First-principles data

Calculations on the (100) surface of orthorhombic GeSi5 [No. 44] (H-passivated thin film, t = 7.7 Å) with HSEsol yield a VBM depth below vacuum of 5.16 eV.